Calculated properties

r²SCAN gives the Rh_Cu–F_Cu defect pair in Cu (Fm-3m) (supercell of 108 sites, pair 2.93 Å apart on sites 2.53 Å apart, no host atom adjacent to both) an excess relaxation volume of the pair over the two separated defects combined of -0.2 Å3, a largest shift in position of any host atom of 0.08 Å, a partial charge on rhodium from Bader analysis of -0.38 e, a nearest Rh–Cu separation of 2.55 Å, an off-center displacement of Rh of 0.03 Å and a partial charge on fluorine from Bader analysis of -0.75 e.